According to PBEsol, rhombohedral SiZrCN in No. 160 has a formation energy of -0.54 eV per atom.

According to PBEsol, trigonal Sc2InAlN4 in No. 156 has a hole mass (harmonic mean over directions) of 0.614 m_e, a shear modulus (Hill average) of 49.81 GPa, a Young's modulus (Hill average) of 134.4 GPa, an elastic constant C11 of 239.7 GPa and an elastic constant C12 of 128.7 GPa.

At the PBEsol level, hexagonal Nb3CoAl3Ga2 in No. 189 shows an elastic constant C13 of 126.8 GPa, an elastic constant C33 of 221.2 GPa, an elastic constant C44 of 116.8 GPa, a largest spin moment on one atom of 0.405 μB, a Poisson's ratio (Hill average) of 0.299 and a longitudinal speed of sound in a polycrystal of 6.111 km/s.

At the r2SCAN+D3(BJ) level, monoclinic Bi3SbS4F4 in No. 6 shows a volume of 18.7 Å³ per atom.

At the PBEsol on HSE06 bands+SOC level, MgGa2PbN4 in I-42m shows an electron mobility at 300 K (mean over directions) of 1269 cm²/(V s), an electron mobility at 300 K (in the basal plane) of 1333 cm²/(V s), an electron mobility at 300 K (along c) of 1141 cm²/(V s), a hole mobility at 300 K (mean over directions) of 53.00 cm²/(V s), a hole mobility at 300 K (in the basal plane) of 57.65 cm²/(V s) and a hole mobility at 300 K (along c) of 43.70 cm²/(V s).

At the PBEsol level, tetragonal LaAu2ZnGa in No. 119 shows a bulk modulus of 102 GPa.

According to r2SCAN, orthorhombic Al5N3O3 in No. 25 has a lattice constant a of 3.058 Å, a lattice constant b of 9.285 Å, a lattice constant c of 4.369 Å, a density of 3.011 g/cm³, a mean distance to the nearest neighbour of 1.792 Å and a mean distance from Al to its 4 nearest neighbours of 1.846 Å.

According to BEEF-vdW, tetragonal HfZr2Pd in No. 123 has a volume of 20.8 Å³ per atom.

According to OFR2, orthorhombic Mo2CuNi in No. 25 has a calculated band gap of 0.00 eV.

At the PBEsol level, tetragonal HfGe5N8 in No. 82 shows a highest zone-centre vibration of the computed cell of 857.2 cm⁻¹.

At the PET-OMAD-S (machine-learned potential) level, triclinic WAlS3O in No. 2 shows a volume of 17.4 Å³ per atom.

According to HSE06, monoclinic KRbAuBr3Cl in No. 6 has a longitudinal speed of sound in a polycrystal of 2.155 km/s, a transverse speed of sound in a polycrystal of 1.209 km/s and an elastic Debye temperature of 121.3 K.

At the r2SCAN+D3(BJ) level, ZrMoS4 in Pm (+3% biaxial strain in the (001) plane, other dimensions held) shows a density of states within about 0.2 eV of the Fermi level of 0.631 states/eV per atom, an energy relative to the unstrained cell of 24.35 meV/atom and a mean in-plane stress, positive in tension of 6.142 GPa.

According to PET-MAD-S 1.6 (machine-learned potential), orthorhombic Ta3Mo5 in No. 69 has a lowest optical phonon at the zone centre (negative if imaginary) of 113.1 cm⁻¹.

According to r2SCAN, rhombohedral Ca2Pd3Si in No. 166 (under biaxial strain of -1% in the (11-20) plane) has a lowest optical phonon at the zone centre (negative if imaginary) of 82.01 cm⁻¹.

When unstrained CoB (Pnma) is measured, the band gap is 0 eV (a metal, no gap). At the HSE06 level, hexagonal CoB in No. 194 (in the PtB lattice) shows a calculated band gap of 0.00 eV.

According to LDA, W4NiGaC2 in P-6m2 has a formation energy of 0.09 eV per atom.

At the PET-MAD-S 1.6 (machine-learned potential) level, orthorhombic In2Al3As2Sb3 in No. 44 shows a volume of 28.9 Å³ per atom.

According to HSE06, monoclinic La6As2Se3S in No. 5 (in the La6P2Se3S lattice) has a density of states within about 0.4 eV of the Fermi level of 0.373 states/eV per atom.

According to MACE-MPA-0 (machine-learned potential), tetragonal ZrMn2As2 in No. 139 (remark: doubtful: it relaxed to a cell whose proportions differ from the given one's by over 8%) has an elastic constant C44 of 49.31 GPa and a Poisson's ratio (Hill average) of 0.361.

According to HSE06, Zr3Ir2NiZnAl2 in Amm2 (on the lattice of Ti3Ir2NiZnAl2) has a density of states within about 0.2 eV of the Fermi level of 0.331 states/eV per atom.

At the PBEsol level, B6As5N in P31m shows an electron effective mass of 0.33 electron masses.

At the PBEsol level, tetragonal HfZrGe2O8 in No. 119 shows an elastic constant C13 of 142.8 GPa, an elastic constant C33 of 446.8 GPa, an elastic constant C44 of 88.13 GPa, a Poisson's ratio (Hill average) of 0.317, a longitudinal speed of sound in a polycrystal of 7.103 km/s and a transverse speed of sound in a polycrystal of 3.676 km/s.

According to M06-2X, InAlPAs in P3m1 has a calculated band gap of 3.89 eV.

According to revTPSS, trigonal ZrSiC2 in No. 156 (under an applied pressure of 2.5 GPa) has a volume of 13.1 Å³ per atom.

At the PET-MAD-S 1.6 (machine-learned potential) level, Cu4ZnSn in F-43m shows a bulk modulus of 116 GPa.

At the r2SCAN level, orthorhombic HfSeH2 in No. 31 (-2% [100] uniaxial strain) shows a lowest optical phonon at the zone centre (negative if imaginary) of 96.96 cm⁻¹.

At the HSE06 level, tetragonal MoPdZn2 in No. 123 shows an elastic constant C13 of 131.0 GPa, an elastic constant C33 of 211.9 GPa, an elastic constant C44 of 94.03 GPa, a Poisson's ratio (Hill average) of 0.339, a longitudinal speed of sound in a polycrystal of 5.073 km/s and a transverse speed of sound in a polycrystal of 2.502 km/s.

At the rigid-ion Morse (force field) level, orthorhombic BaSr2CaO4 in No. 65 (under biaxial strain of -2.4% in the (001) plane) shows a volume of 16.4 Å³ per atom.

According to PBEsol, HfZrO4 in Pc (+1% biaxial strain in the (001) plane, other dimensions held) has an energy relative to the unstrained cell of 3.544 meV/atom and a mean in-plane stress, positive in tension of 5.048 GPa.

At the PET-OMat-S (machine-learned potential) level, cubic TaRhRuCu in No. 216 shows a bulk modulus of 214 GPa.

According to HISS, orthorhombic CaAg4P2 in No. 65 (under an applied pressure of 10 GPa) has a lowest optical phonon at the zone centre (negative if imaginary) of 85.42 cm⁻¹.